Calculated properties

Calculations on Te2W [#31] with PBE0 yield a m_spin(W) of 0.00 μB. With r2SCANh, we obtain for Cl4W [#12] a m_spin(W) of 0.00 μB. Calculations on O49W18 [#10] with MS2 yield a m_spin(W) of 0.00 μB.